First-principles data

* BaMgAuGa2 (Imm2), (100) surface, 6.7 Å film: PBEsol electron work function 3.25 eV
* PtTa₂ (I4/mcm), (100) slab, film thickness 12.7 Å: LDA electron work function 3.82 eV
* Ti4GeSi (P4/mcc), (101) surface, 9.6 Å film: N12 electron work function 3.37 eV
* Pt₄RhV₅ (P4/mmm), (110) slab, film thickness 7.6 Å: PBEsol electron work function 4.87 eV